First-principles data

formula, case, method, remark, result
hydroxylated w-ZnO(0001) with a bridging OH density of 5.6 nm⁻², "band of the rock of CH3 bonded to Si (mixed with the antisymmetric Si-C stretch of CH3 bonded to Si; the 2nd highest in wavenumber of 3 such; 2 modes per cell) at the reacting site after the step O-H* + SiMe3(NMe2) → O-SiMe3* + HNMe2, 1.1 nm² cell", GGA-PBEsol, "not checked against measurements; the slab has an unscreened polarization field; the product may have lower forms; rough, from few k-points", IR intensity per cell summed over both in-plane directions 53 km/mol
Si(001)-(2×1) surface covered with adsorbed hydrogen, "band of the wag of BH2 bonded to Ge and Si (one mode per cell) at the reacting site after the step BH3(g) + H* → BH2* + H2(g) (at a surface Ge atom next to Si), 2.4 nm² cell", rev-vdW-DF2, not checked against measurements; the product may have lower forms, out-of-plane IR intensity per cell 1.6 km/mol
bare AlN(10-10), "band of the Mo-O stretch of O bonded to Mo (one mode per cell) at the reacting site after the step MoO2Cl2 → MoO2Cl* + Cl*, 0.9 nm² cell", rev-vdW-DF2, not checked against measurements; the product may have lower forms, out-of-plane IR intensity per cell 0.8 km/mol
(0001) face of beta-Si₃N₄ carrying 6.0 NH₂ sites and 6.0 NH sites per nm², "band of the bend of NH bonded to two Si (the 3rd highest in wavenumber of 3 such; one mode per cell) at the reacting site after the step N-H* + SiMe3Cl → N-SiMe2Cl* + CH4, 1.5 nm² cell", HSE06-D3(BJ), not checked against measurements; the product may have lower forms, out-of-plane IR intensity per cell 1.1 km/mol
"SiO₂(101) (α-cristobalite, 4.9 single silanols/nm²)", "band of the wag of SiH2 bonded to I and O (mixed with the bend of OH bonded to Si; one mode per cell) at the reacting site after the step O-H* + SiH2I2 → O-SiH2I* + HI, 1.6 nm² cell", rev-vdW-DF2, not checked against measurements; the product may have lower forms, out-of-plane IR intensity per cell 63 km/mol
(2×1)-reconstructed Si₀.₅Ge₀.₅(100) surface with each dimer atom capped by a single H, "band of the bend of GeH bonded to Ge and two Si (2 modes per cell) at the reacting site before the step Si-H* + Hf(NMe2)4 → Si-Hf(NMe2)3* + HNMe2, 1.2 nm² cell", GGA-PBEsol, not checked against measurements; one random arrangement of the alloy, out-of-plane IR intensity per cell 0.3 km/mol
hydroxyl-terminated monoclinic HfO₂(1̄11) with 2.3 terminal and 2.3 bridged OH per nm², "band of the O-H stretch of hydrogen-bonded OH bonded to two Hf (one mode per cell) at the reacting site after the step O-H* + SiMe3Cl → O-SiMe3* + HCl, 1.3 nm² cell", r2SCAN+rVV10, not checked against measurements; the product may have lower forms, out-of-plane IR intensity per cell 45 km/mol
bare Ru(0001), "band of the symmetric Ru-O stretch of O bonded to three Ru (one mode per cell) at the reacting site after the step MoO2Cl2 → MoOCl2* + O*, 1.0 nm² cell", r2SCAN+rVV10, not checked against measurements; the product may have lower forms, out-of-plane IR intensity per cell 2.1 km/mol
hydroxylated α-Al₂O₃(0001) slab bearing 15.3 bridging OH per square nanometer of surface, "band of the O-C stretch of CH3 bonded to O (mixed with the rock of CH3 bonded to O; the higher in wavenumber of 2 such; one mode per cell) at the reacting site after the step O-H* + Hf(OMe)4 → O-Hf(OMe)3* + MeOH, 1.4 nm² cell", rev-vdW-DF2, not checked against measurements; the product may have lower forms, out-of-plane IR intensity per cell 60 km/mol
(2×1)-reconstructed Ge(100) surface with each dimer capped by one OH and one H and all OH on the same side of the row, "band of the Ge-H stretch of GeH bonded to three Ge (3 modes per cell) at the reacting site before the step O-H* + HfCl4 → O-HfCl3* + HCl, 1.3 nm² cell", GGA-PBEsol, not checked against measurements, out-of-plane IR intensity per cell 51 km/mol
hydroxylated bixbyite-type In₂O₃(111) (3.4 bridging OH nm⁻²), "band of the bend of OH bonded to three In (the lower in wavenumber of 2 such; 3 modes per cell) at the reacting site before the step O-H* + HfCl4 → O-HfCl3* + HCl, 1.8 nm² cell", GGA-PBEsol, "not checked against measurements; rough, from few k-points", IR intensity per cell summed over both in-plane directions 470 km/mol